Simulation summary

crystal	symmetry	system	functional	remark	result
alpha-GaN	-	Ca-for-Ga substitution next to F at an interstitial site (Ca(Ga)–F(i)), charge -1, spin 1/2, about C1 symmetry, nucleus: Ca with 1 F at 2.19 Å and 4 N at 2.22 to 2.40 Å, part of the defect, 2.4 Å from the atom with the most spin	DD-PBE0 on HSE06 geometries	the sign means little, as η is near 1	quadrupole coupling eQVzz/h of ⁴³Ca 3.73 MHz
wurtzite AlN	P63mc	Ca on Al's site next to Li on Al's site, charge 0, spin 1/2, about C1 symmetry, nucleus: Ca with 5 N at 2.21 to 2.89 Å, part of the defect, 2.48 Å from the atom with the most spin	r²SCAN on HSE06 geometries	-	quadrupole coupling eQVzz/h of ⁴³Ca -1.48 MHz; net spin on the atom (in its Voronoi cell) 0.013 electrons